Relaxed structures from a DFT study of CpH adsorbed on Ni-terminated δ-Ni2Si(100) (axes b < a < c) precovered with 15.3 Si per nm²

They can include metastable forms and reference structures, such as a clean host or a free molecule. Learned potentials proposed many of the starting structures, and made any amorphous part.

A slab (C5H6Ni48Si40), relaxed in rev-vdW-DF2 with the first 32 atoms held:
99
Lattice="10.2355 0 0 -0.551 10.2207 0 0 0 25" pbc="T T F"
Ni 0.311 1.679 6
Ni 7.85 4.234 6
Ni 5.154 6.789 6
Ni 2.457 9.344 6
Ni 4.737 0.949 6.646
Ni 2.041 3.504 6.646
Ni 9.58 6.059 6.646
Ni 6.883 8.614 6.646
Si 9.008 0.055 6.872
Si 6.311 2.61 6.872
Si 3.615 5.165 6.872
Si 0.918 7.72 6.872
Si 2.542 1.332 7.232
Si -0.155 3.887 7.232
Si 7.384 6.443 7.232
Si 4.687 8.998 7.232
Ni 8.507 2.226 7.459
Ni 5.81 4.782 7.459
Ni 3.114 7.337 7.459
Ni 0.417 9.892 7.459
Ni 6.777 0.401 8.104
Ni 4.081 2.956 8.104
Ni 1.384 5.511 8.104
Ni 8.923 8.067 8.104
Ni 0.762 2.154 8.508
Ni 8.3 4.709 8.508
Ni 5.604 7.264 8.508
Ni 2.907 9.819 8.508
Ni 9.268 0.329 9.154
Ni 6.571 2.884 9.154
Ni 3.874 5.439 9.154
Ni 1.178 7.994 9.154
Si 5.002 1.228 9.308
Si 2.295 3.785 9.283
Si 7.154 8.887 9.291
Si 9.856 6.337 9.371
Si 8.779 2.488 9.725
Si 6.056 5.067 9.724
Si 3.367 7.634 9.695
Si 0.684 10.157 9.695
Ni 2.798 1.6 9.897
Ni 0.107 4.162 9.938
Ni 7.66 6.722 9.906
Ni 4.952 9.276 9.897
Ni 7.266 0.859 10.616
Ni 4.511 3.451 10.612
Ni 1.874 6.068 10.662
Ni 9.438 8.583 10.678
Ni 7.821 4.209 10.987
Ni 0.249 1.542 11.121
Ni 5.023 6.738 11.104
Ni 2.301 9.214 11.198
Ni 1.997 3.493 11.53
Ni 4.673 0.898 11.592
Ni 6.886 8.563 11.562
Ni 9.55 5.949 11.662
Si 6.232 2.522 11.88
Si 3.551 5.11 12.036
Si 2.452 1.312 12.113
Si 7.302 6.36 12.116
Si 0.825 7.615 12.091
Si 4.668 8.932 12.112
Si 8.388 10.206 12.064
Si -0.171 3.803 12.198
Ni 8.416 2.281 12.487
Ni 5.831 4.685 12.451
Ni 3.182 7.333 12.833
Ni 0.359 9.954 12.847
Ni 6.723 0.294 13.1
Ni 3.888 2.922 13.108
Ni 1.441 5.42 13.12
Ni 8.84 7.853 13.112
Si 2.47 9.383 13.65
Si 5.11 6.55 13.814
Si 0.041 1.595 13.857
Si 4.641 0.867 14.129
Si 6.695 8.388 14.077
Si 1.761 3.261 14.228
Si 7.464 3.873 14.151
Si 9.05 5.693 14.26
Si 5.205 4.319 14.716
Si 0.158 8.608 14.683
Si 8.071 1.64 14.769
Si 2.039 7.126 14.809
Si 0.755 5.053 15.385
Si 6.476 0.011 15.503
Si 3.725 2.61 15.521
Si 8.422 7.665 15.583
H 3.415 5.081 16.466
C 2.782 7.202 16.644
H 3.718 7.777 16.682
C 2.851 5.748 17.132
C 1.353 5.414 17.253
C 1.63 7.722 17.441
H 1.443 8.781 17.627
H 1.112 4.514 17.835
C 0.8 6.702 17.768
H 3.318 5.704 18.134
H -0.167 6.796 18.261

A slab (C5H6Ni48Si40), relaxed in rev-vdW-DF2 with the first 32 atoms held:
99
Lattice="10.2355 0 0 -0.551 10.2207 0 0 0 25" pbc="T T F"
Ni 0.311 1.679 6
Ni 7.85 4.234 6
Ni 5.154 6.789 6
Ni 2.457 9.344 6
Ni 4.737 0.949 6.646
Ni 2.041 3.504 6.646
Ni 9.58 6.059 6.646
Ni 6.883 8.614 6.646
Si 9.008 0.055 6.872
Si 6.311 2.61 6.872
Si 3.615 5.165 6.872
Si 0.918 7.72 6.872
Si 2.542 1.332 7.232
Si -0.155 3.887 7.232
Si 7.384 6.443 7.232
Si 4.687 8.998 7.232
Ni 8.507 2.226 7.459
Ni 5.81 4.782 7.459
Ni 3.114 7.337 7.459
Ni 0.417 9.892 7.459
Ni 6.777 0.401 8.104
Ni 4.081 2.956 8.104
Ni 1.384 5.511 8.104
Ni 8.923 8.067 8.104
Ni 0.762 2.154 8.508
Ni 8.3 4.709 8.508
Ni 5.604 7.264 8.508
Ni 2.907 9.819 8.508
Ni 9.268 0.329 9.154
Ni 6.571 2.884 9.154
Ni 3.874 5.439 9.154
Ni 1.178 7.994 9.154
Si 5.001 1.23 9.307
Si 2.297 3.786 9.294
Si 7.154 8.888 9.288
Si 9.854 6.337 9.358
Si 8.782 2.487 9.724
Si 6.057 5.064 9.725
Si 3.367 7.631 9.699
Si 0.684 10.16 9.692
Ni 2.798 1.601 9.901
Ni 0.11 4.164 9.932
Ni 7.658 6.721 9.902
Ni 4.952 9.277 9.891
Ni 7.269 0.862 10.618
Ni 4.506 3.454 10.611
Ni 1.877 6.058 10.674
Ni 9.429 8.59 10.674
Ni 7.826 4.204 10.986
Ni 0.247 1.532 11.124
Ni 5.037 6.74 11.098
Ni 2.309 9.225 11.189
Ni 4.676 0.9 11.588
Ni 1.983 3.492 11.556
Ni 9.553 5.954 11.643
Ni 6.893 8.568 11.557
Si 6.231 2.524 11.882
Si 3.547 5.103 12.038
Si 2.45 1.297 12.116
Si 7.312 6.363 12.114
Si 0.822 7.625 12.062
Si 4.682 8.946 12.104
Si 8.391 10.205 12.077
Si -0.19 3.801 12.187
Ni 5.833 4.689 12.442
Ni 8.412 2.281 12.499
Ni 3.195 7.338 12.779
Ni 0.364 9.923 12.861
Ni 6.726 0.298 13.102
Ni 3.913 2.912 13.1
Ni 8.84 7.857 13.113
Ni 1.399 5.439 13.168
Si 2.488 9.386 13.653
Si 5.125 6.569 13.775
Si 0.031 1.57 13.852
Si 4.644 0.88 14.148
Si 6.705 8.401 14.087
Si 1.767 3.213 14.174
Si 7.441 3.882 14.157
Si 9.052 5.679 14.262
Si 5.179 4.355 14.719
Si 2.032 7.079 14.713
Si 0.18 8.565 14.703
Si 8.066 1.652 14.781
Si 0.706 4.89 15.381
Si 6.474 0.015 15.507
Si 3.707 2.647 15.524
Si 8.428 7.636 15.581
H 3.68 6.381 16.503
C 2.635 6.735 16.502
C 1.609 5.636 16.933
H 2.144 4.779 17.377
C 2.373 7.876 17.429
H 2.974 8.788 17.418
H 9.873 6.418 17.642
C 0.683 6.308 17.99
C 1.311 7.656 18.219
H 0.628 5.709 18.915
H 0.916 8.369 18.944

A slab (C5H6Ni48Si40), relaxed in rev-vdW-DF2 with the first 32 atoms held:
99
Lattice="10.2355 0 0 -0.551 10.2207 0 0 0 25" pbc="T T F"
Ni 0.311 1.679 6
Ni 7.85 4.234 6
Ni 5.154 6.789 6
Ni 2.457 9.344 6
Ni 4.737 0.949 6.646
Ni 2.041 3.504 6.646
Ni 9.58 6.059 6.646
Ni 6.883 8.614 6.646
Si 9.008 0.055 6.872
Si 6.311 2.61 6.872
Si 3.615 5.165 6.872
Si 0.918 7.72 6.872
Si 2.542 1.332 7.232
Si -0.155 3.887 7.232
Si 7.384 6.443 7.232
Si 4.687 8.998 7.232
Ni 8.507 2.226 7.459
Ni 5.81 4.782 7.459
Ni 3.114 7.337 7.459
Ni 0.417 9.892 7.459
Ni 6.777 0.401 8.104
Ni 4.081 2.956 8.104
Ni 1.384 5.511 8.104
Ni 8.923 8.067 8.104
Ni 0.762 2.154 8.508
Ni 8.3 4.709 8.508
Ni 5.604 7.264 8.508
Ni 2.907 9.819 8.508
Ni 9.268 0.329 9.154
Ni 6.571 2.884 9.154
Ni 3.874 5.439 9.154
Ni 1.178 7.994 9.154
Si 5.002 1.228 9.304
Si 2.294 3.787 9.287
Si 7.153 8.887 9.287
Si 9.857 6.336 9.37
Si 8.779 2.489 9.724
Si 6.055 5.067 9.726
Si 3.367 7.631 9.694
Si 0.685 10.157 9.697
Ni 2.798 1.603 9.894
Ni 0.108 4.163 9.94
Ni 7.66 6.721 9.903
Ni 4.95 9.274 9.896
Ni 7.26 0.861 10.611
Ni 4.508 3.453 10.612
Ni 1.879 6.07 10.677
Ni 9.439 8.576 10.674
Ni 7.823 4.211 10.985
Ni 0.254 1.551 11.115
Ni 5.016 6.733 11.113
Ni 2.306 9.209 11.195
Ni 1.995 3.502 11.538
Ni 4.674 0.895 11.585
Ni 6.883 8.561 11.555
Ni 9.554 5.949 11.662
Si 6.231 2.522 11.879
Si 3.551 5.109 12.05
Si 8.387 10.207 12.044
Si 2.455 1.317 12.109
Si 7.303 6.358 12.113
Si 0.825 7.616 12.094
Si 4.666 8.929 12.11
Si -0.171 3.805 12.203
Ni 8.418 2.279 12.479
Ni 5.836 4.682 12.453
Ni 0.359 9.958 12.824
Ni 3.18 7.333 12.851
Ni 6.727 0.289 13.092
Ni 3.893 2.923 13.1
Ni 8.831 7.857 13.103
Ni 1.437 5.423 13.155
Si 2.471 9.391 13.637
Si 5.111 6.551 13.811
Si 0.036 1.588 13.851
Si 4.647 0.867 14.114
Si 6.691 8.388 14.075
Si 1.758 3.241 14.24
Si 7.461 3.877 14.15
Si 9.075 5.681 14.254
Si 5.198 4.33 14.723
Si 0.153 8.62 14.655
Si 8.065 1.639 14.759
Si 2.018 7.122 14.818
Si 0.763 5.016 15.416
Si 6.473 0.01 15.498
Si 3.735 2.61 15.505
Si 8.423 7.659 15.563
C 2.651 7.271 16.689
H 3.081 8.272 16.844
C 3.516 6.12 17.09
H 4.605 6.137 17.062
H 0.468 7.497 17.156
C 1.299 5.429 17.295
C 2.743 5.066 17.441
C 1.365 6.954 17.481
H 3.095 4.079 17.737
H 0.597 4.896 17.951
H 1.536 7.171 18.552
